BEEF-vdW on rescaled rev-vdW-DF2 geometries predicts that Mo_W in WSi2(112) (tetragonal, Si-terminated, site depth 1.2 Å) (remark: the same calculation in rev-vdW-DF2 missed its lab check on pure metals) has a substitution energy E_sub (Mo on the W site, elemental solid reference states) of -0.52 eV and a segregation energy relative to the equivalent site 5.1 Å below the surface (negative if this site is favored) of -0.03 eV. rev-vdW-DF2 predicts that chlorine replacing one molybdenum atom 2.4 Å beneath the silicon-terminated (10-11) face of hexagonal MoSi2 (Cl displaced from the lattice site after relaxation) (remark: this method missed its lab check on pure metals; metastable, as a structure with a displaced host atom lies over 1 eV lower) has a reaction energy for substituting Cl for Mo, consuming HCl(g) and yielding ½ H2(g) and Mo(s) of 5.25 eV. BEEF-vdW on rescaled rev-vdW-DF2 geometries predicts that Mo-doped Nb(110) (one substitutional Mo in the topmost layer) (remark: the same calculation in rev-vdW-DF2 missed its lab check on pure metals) has a substitution energy E_sub (Mo on the Nb site, elemental solid reference states) of 0.08 eV and a segregation energy relative to the equivalent site 4.6 Å below the surface (negative if this site is favored) of 0.34 eV. RPBE on rescaled rev-vdW-DF2 geometries predicts that Mg-doped Mo(110) (one substitutional Mg in the topmost layer) (remark: the same calculation in rev-vdW-DF2 missed its lab check on pure metals) has a substitution energy E_sub (Mg on the Mo site, elemental solid reference states) of -0.36 eV and a segregation energy relative to the equivalent site 4.4 Å below the surface (negative if this site is favored) of -1.11 eV. r2SCAN+rVV10 on rescaled rev-vdW-DF2 geometries predicts that the δ-Ni2Si(100) slab in which one Ni atom 0.7 Å below the Ni-terminated surface is replaced by Ga (b < a < c setting, Ga relaxes off-site) (remark: the same calculation in rev-vdW-DF2 missed its lab check on pure metals; the clean slab may be magnetic) has a substitution energy ΔE_sub (Ga source: GaH3 gas minus 3/2 H2, Ni sink: bulk ferromagnetic Ni) of -1.54 eV. r2SCAN+rVV10 on rescaled rev-vdW-DF2 geometries predicts that Br_Ir in the first atomic plane of stepped Ir(211) (Br displaced from the lattice site after relaxation) (remark: the same calculation in rev-vdW-DF2 missed its lab check on pure metals) has a reaction energy for substituting Br for Ir, consuming HBr(g) and yielding ½ H2(g) and Ir(s) of -1.46 eV and a segregation energy relative to the equivalent site 4.6 Å below the surface (negative if this site is favored) of -6.73 eV. rev-vdW-DF2 predicts that Sb in place of one Cu atom in the top plane of the Cu(111) surface (remark: this method missed its lab check on pure metals) has a ΔE_sub (Sb from SbH3(g) − 3/2 H2(g), Cu to Cu(s)) of -2.42 eV and a segregation energy relative to the equivalent site 4.1 Å below the surface (negative if this site is favored) of -1.69 eV. RPBE on rescaled rev-vdW-DF2 geometries gives F in place of one Ti atom 1.0 Å below the Si-terminated C49-TiSi2(021) surface (axes a < c < b, F relaxes off the site) (remark: the same calculation in rev-vdW-DF2 missed its lab check on pure metals; the real surface would probably be partly covered by its own adatoms; metastable, as the impurity lies over 1 eV lower away from the site) a reaction energy for substituting F for Ti, consuming HF(g) and yielding ½ H2(g) and Ti(s) of 2.96 eV and a segregation energy relative to the equivalent site 4.5 Å below the surface (negative if this site is favored) of -1.37 eV. r2SCAN+rVV10 on rescaled rev-vdW-DF2 geometries gives substitutional Zn at a site 5.2 Å below the Rh(110) surface (remark: the same calculation in rev-vdW-DF2 missed its lab check on pure metals) a substitution energy E_sub (Zn on the Rh site, elemental solid reference states) of -0.62 eV. RPBE on rescaled rev-vdW-DF2 geometries gives Ti in place of one Rh atom 0.2 Å below the Al/Rh-terminated RhAl(110) surface (remark: the same calculation in rev-vdW-DF2 missed its lab check on pure metals) a substitution energy E_sub (Ti on the Rh site, elemental solid reference states) of 1.71 eV and a segregation energy relative to the equivalent site 4.3 Å below the surface (negative if this site is favored) of -0.61 eV. RPBE on rescaled rev-vdW-DF2 geometries predicts that substitutional Ge at a site 3.9 Å below the Pd(100) surface (remark: the same calculation in rev-vdW-DF2 missed its lab check on pure metals) has a substitution energy E_sub (Ge on the Pd site, elemental solid reference states) of -1.64 eV. r2SCAN+rVV10 on rescaled rev-vdW-DF2 geometries gives a single Br-for-Ni substitution 3.3 Å under the mixed Ni–Si termination of NiSi(010) (shortest axis b, longest axis c) (remark: the same calculation in rev-vdW-DF2 missed its lab check on pure metals; metastable, as a structure with a displaced host atom lies lower) an E_sub (Br from HBr(g) − ½ H2(g), Ni to FM bulk Ni) of 5.67 eV.